We ran GGA-PBEsol on ZrMnIrGe (space group No. 216) and found that its single-crystal elastic constant C44 is 68.98 GPa, its VRH Poisson's ratio is 0.341, its isotropic aggregate V$_P$ is 5.234 km s⁻¹, its isotropic aggregate V$_S$ is 2.569 km s⁻¹ and its θ$_D$ from elastic constants is 351.6 K.
We ran MACE-MPA-0 (machine-learned potential) on RbIrBiO$_6$ (space group No. 149) and found that its single-crystal elastic constant C44 is 4.97 GPa, its VRH Poisson's ratio is 0.346, its isotropic aggregate V$_P$ is 2.709 km s⁻¹, its isotropic aggregate V$_S$ is 1.313 km s⁻¹ and its θ$_D$ from elastic constants is 163.7 K.
We ran PET-OMat-S (machine-learned potential) on Mg$_3$RuAu$_2$ (space group No. 123) and found that its single-crystal elastic constant C44 is 48.58 GPa and its VRH Poisson's ratio is 0.332.
When Ni5CuSi4 (space group P4/mmm) is calculated with MACE-MPA-0 (machine-learned potential), the single-crystal elastic constant C44 is 67.54 GPa and the VRH Poisson's ratio is 0.393.